DFT results

formula & space group & functional & result \\
\hline
Mn2PdRh & No. 65 & r2SCAN meta-GGA & logarithmic volume derivative of the magnetic moment 0.48; bulk modulus (K) 152 GPa \\
CoFeO6Sr2 & No. 139 & r²SCAN+U & logarithmic volume derivative of the magnetic moment 0.37; bulk modulus (K) 140 GPa \\
MnPd14Sn & No. 123 & r2SCAN meta-GGA & logarithmic volume derivative of the magnetic moment 0.97; bulk modulus (K) 174 GPa \\
CuS2Y3 & No. 71 & r2SCAN meta-GGA & logarithmic volume derivative of the magnetic moment 3.47; bulk modulus (K) 82.5 GPa \\
NiPd3 & I4/mmm & r2SCAN meta-GGA & logarithmic volume derivative of the magnetic moment 0.27; bulk modulus (K) 186 GPa \\
CaCu5-type Ni5Yb & - & r2SCAN meta-GGA & logarithmic volume derivative of the magnetic moment 0.90; bulk modulus (K) 155 GPa \\
CoFeGe2Mg2 & No. 72 & r2SCAN meta-GGA & logarithmic volume derivative of the magnetic moment 1.08; bulk modulus (K) 81.9 GPa \\
Ca2Co2Ge2N & No. 12 & r2SCAN meta-GGA & logarithmic volume derivative of the magnetic moment 2.24; bulk modulus (K) 82.0 GPa \\
CuIr2Ni & No. 99 & r2SCAN meta-GGA & logarithmic volume derivative of the magnetic moment 13.6; bulk modulus (K) 235 GPa \\
FeRu2Ta3 & No. 65 & r2SCAN meta-GGA & logarithmic volume derivative of the magnetic moment 1.83; bulk modulus (K) 250 GPa \\
B4La3 & No. 71 & r2SCAN meta-GGA & logarithmic volume derivative of the magnetic moment -2.78 \\
NiPt2F11 & Ibam & r²SCAN+U+rVV10 & logarithmic volume derivative of the magnetic moment 0.00; bulk modulus (K) 57.7 GPa \\